{"formula": "Hf₂PtNiSi₂", "sg": "R3m, rhombohedral", "xc": "DFT (LDA)", "hole conductivity effective mass (directional harmonic mean) [m_0]": 0.747}
{"formula": "KRhSe₂", "sg": "P3̄m1, trigonal", "xc": "DFT-r2SCAN", "hole conductivity effective mass (directional harmonic mean) [m_0]": 1.421}
{"formula": "BaSrCa2Zn2N4", "sg": "Amm2", "xc": "mTASK", "hole conductivity effective mass (directional harmonic mean) [m_0]": 0.714}
{"formula": "LaTaN2O", "sg": "Fmmm", "xc": "MS1", "remark": "doubtful", "hole conductivity effective mass (directional harmonic mean) [m_0]": 0.307}
{"formula": "Li₂TlAsS₄", "sg": "I4̄2m, tetragonal", "xc": "r2SCAN+SOC", "remark": "doubtful", "hole conductivity effective mass (directional harmonic mean) [m_0]": 0.715}
{"formula": "Zn₂SnGeO₆", "sg": "R3, rhombohedral", "xc": "DFT-HSE06", "hole conductivity effective mass (directional harmonic mean) [m_0]": 3.306, "alloy formation enthalpy from the R3c parent compounds ZnSnO₃ and ZnGeO₃ [meV per atom]": 3.890}
{"formula": "Hf₂SnS₅Se", "sg": "Cm, monoclinic", "xc": "rVV10", "hole conductivity effective mass (directional harmonic mean) [m_0]": 0.551, "shear modulus (VRH average) [GPa]": 20.70, "Young's modulus (Voigt–Reuss–Hill average) [GPa]": 51.91, "νH": 0.254}
{"formula": "GaAlS₃", "sg": "Pnma, orthorhombic", "xc": "vdW-DF2", "hole conductivity effective mass (directional harmonic mean) [m_0]": 2.677}
{"formula": "LiNbO3-type ZnGeO3", "sg": "R3c", "xc": "DFT (LDA)", "hole conductivity effective mass (directional harmonic mean) [m_0]": 2.516}
{"formula": "Cd₄ZnSe₂Te₃", "sg": "R3m, rhombohedral", "xc": "DFT-r2SCAN", "hole conductivity effective mass (directional harmonic mean) [m_0]": 0.265}
{"formula": "In₂Ga₂Al₂P₃Sb₂As", "sg": "P1, triclinic", "xc": "DFT-r2SCAN", "remark": "doubtful: the gap is so narrow that the bands may be inverted", "hole conductivity effective mass (directional harmonic mean) [m_0]": 0.192}
{"formula": "In₂SnGeO₇", "sg": "Cm, monoclinic", "xc": "DFT-r2SCAN", "hole conductivity effective mass (directional harmonic mean) [m_0]": 2.016, "alloy formation enthalpy from the C2/m parent compounds In₂Ge₂O₇ and In₂Sn₂O₇ [meV per atom]": -8.318}